[TPSS] Nb2Si2BiSb in P4mm: density of states N(E) averaged over approximately EF ± 0.4 eV = 0.275 states/eV per atom
[r2SCAN meta-GGA] Sn2Cr3Se8 (tin chromium selenide) in C2/m: density of states N(E) averaged over approximately EF ± 0.4 eV = 0.234 states/eV per atom, degree of spin polarisation around EF = 20.90 %, largest local spin magnetic moment μ_spin = 3.294 Bohr magnetons